## Hg3GeF6 (R-3)
r²SCAN results
calculated Kane parameter Ep for the transition across the lowest direct bandgap: 3.27 eV